densified amorphous SiO2, one He atom, at one cell's lowest site, centred 3.01 Å from the nearest atom of the undisturbed glass, closest contact He to O 3.01 Å / PBE0-D3(BJ) on r²SCAN+rVV10 geometries (remark: not checked against measurements; the glass is a bond-switching model) / solution energy (from the free gas, negative if bound): -0.05 eV